[PET-MAD-S 1.6 (machine-learned potential)] CoVO4 in Cmmm, +2% biaxial strain in (100), no Poisson relaxation: energy relative to the unstrained structure = 13.92 meV per atom, average in-plane stress (tensile positive) = 11.51 GPa